Within r2SCAN, K₂Pd(OH)₆ (space group R3̄, No. 148) is found to have an electron occupation of the 3p subshell per potassium atom of 6.0, a centre of gravity of the occupied K 3p states with respect to the top of the valence band of -11.49 eV, an electron occupation of the 4d subshell per palladium atom of 7.9, a centre of gravity of the occupied Pd 4d states with respect to the top of the valence band of -3.16 eV, an electron occupation of the 2p subshell per oxygen atom of 5.0 and a centre of gravity of the occupied O 2p states with respect to the top of the valence band of -2.80 eV.